Calculated properties

1. a-HfO2 with OH coverage of 6.7 nm⁻², surface Hf atom (bonded to 7 O; 2.5 Å below the adsorbate-free surface's top heavy atom) beside intact adsorbed ZrCp(NMe2)3, surface concentration Γ = 0.84 nm⁻²: r2SCAN+rVV10 (remark: one small patch, and a learned potential made the glass; a bond of the surface opens) shortest bond length Hf-O 1.99 Å, longest bond length Hf-O 2.57 Å
2. aluminum adatom on the aluminum-terminated (101) face of D0_22-type Al3Hf, ideal bulk truncation, energetically most favorable termination: r²SCAN (remark: not checked against measurements) effective formation energy (against the bulk, stoichiometric crystal at 300 °C) 0.85 eV
3. formation of [TiO(OH)4]²⁻ and H⁺ from [TiO(OH)3]⁻ and H2O in water: ωB97M-V/SMD//B3LYP-D4 with 12 explicit outer waters plus a DLPNO-CCSD(T) correction found without them (remark: the same calculation in ωB97M-V/SMD missed its lab check; the method's mean absolute error on like measurements is 1.9 log units) pKa at 25 °C 10.1
4. rutile-type TiO2 with 1 Ge substituted for Ti per 8 formula units, single-domain pseudomorphic (101) film on MoO2, P1 symmetry, referred to the ideal rutile axes, at constant strain and 0 K: r2SCAN+rVV10 with PBEsol's Born charges and ε∞ (remark: this method missed its lab check; the cell is polar, so this may be a frozen ferroelectric's response; undoped rutile TiO2 comes out much too soft) lowest principal static permittivity 59.3, middle principal static permittivity 99.0, highest principal static permittivity 145
5. Si, aluminum–gallium defect pair (Al(Si)–Ga(Si)), lowest formation energy configuration for each q: DD-r2SCAN lowest principal value of the elastic dipole (positive if it expands the crystal) (charge -1, Fermi level at the valence band top) 0.5 eV, middle principal value of the elastic dipole (positive if it expands the crystal) (charge -1, Fermi level at the valence band top) 7.7 eV, highest principal value of the elastic dipole (positive if it expands the crystal) (charge -1, Fermi level at the valence band top) 7.7 eV
6. the gas-phase reaction Hf(SiMe3)Cl3 → HfCl3 + SiMe3: a collision-limit estimate on CCSD(T)//PBE0-D3(BJ) (remark: not checked against measurements) log10 of an upper bound on the high-pressure rate constant in s⁻¹ (200 °C) -9.4, log10 of an upper bound on the high-pressure rate constant in s⁻¹ (300 °C) -4.4, log10 of an upper bound on the high-pressure rate constant in s⁻¹ (400 °C) -0.9
7. silanol-terminated SiO2 (α-cristobalite, (101) face) with 4.9 single ≡Si–OH sites per nm², intact adsorbed NbF5, surface concentration Γ = 0.61 nm⁻²: r2SCAN on r2SCAN+rVV10 geometries shift of the vacuum level by the adsorbate (relative to the adsorbate-free surface) 0.22 eV
8. monoclinic HfO2(001) between TaN(001) electrodes, Ta atom (bonded to 6 N at 2.17 to 2.38 Å and 1 Ta at 2.82 Å; 4.3 Å into the electrode from the electrode's outer plane) in a stack: PBEsol ΔSCF on r2SCAN geometries (remark: atoms' shifts narrowly missed their lab check; one small model of the interface; the stack has a lower, rebuilt form) difference of the Ta 4f binding energy from that of gaseous TaF5 (the solid's counted from the Fermi level, and the gas's from the vacuum level) -11.45 eV, core-level Ta 4f binding-energy shift (relative to the mean line inside the electrode) 0.06 eV, initial-state part of the Ta 4f shift (relative to the mean line inside the electrode) 0.06 eV, final-state (screening) part of the Ta 4f shift (relative to the mean line inside the electrode) 0.00 eV
9. GaInO4Zn (space group P2/m, monoclinic), nitrogen–vacancy defect pair (N(O)–V(O)), Ga and Zn ordered in rows, charge 0, spin 1/2, on the O site with 2 Ga and 2 Zn at a mean 1.99 Å and the O site with 2 Ga and 2 Zn at a mean 2.03 Å, about C1 symmetry, nucleus: Zn with 4 O at 1.96 to 2.17 Å, 3.32 Å from the atom with the most spin: HSE (remark: this charge is never the stable one) quadrupole coupling eQVzz/h of ⁶⁷Zn 33.8 MHz, field-gradient asymmetry η 0.26, net spin on the atom (in its Voronoi cell) 0.146 electrons, net s spin on the atom (in its PAW sphere) 0.020 electrons, net p spin on the atom (in its PAW sphere) 0.021 electrons, net d spin on the atom (in its PAW sphere) 0.007 electrons
10. amorphous InGaO_x (In/Ga = 2/1), O atom (bonded to 1 In and 2 Ga; 3.09 Å from the defect) at an O vacancy (charge 0; the missing O was bonded to 3 In and 1 Ga; nearest metals In at 1.7 Å, In at 2.0 Å, Ga at 2.2 Å, In at 2.7 Å and Ga at 3.3 Å): r²SCAN (remark: such values missed their lab check; a learned potential made the glass; includes a lasting rearrangement of the glass) quadrupole coupling C_Q of ¹⁷O 4.18 MHz, field-gradient asymmetry η 0.16
11. gaseous SnMe3(OSiMe3), name: trimethyl(trimethylsiloxo)tin: PBE0-D3(BJ)//ωB97X-D3(BJ) (remark: not checked against measurements; the ion is at best metastable) adiabatic electron affinity -0.19 eV, anion vertical detachment energy 1.57 eV
12. Al2Cu (space group I4/mcm, tetragonal), aluminum-site cobalt, Δμ_i ≤ 0 and vacancy E_f ≥ 0 as the only bounds on the rich limits, no limits from other compounds: RPBE on r2SCAN geometries (remark: not checked against measurements) solution energy (Cu-rich, Co from bulk Co) 0.52 eV, solution energy (Al-rich, Co from bulk Co) 0.75 eV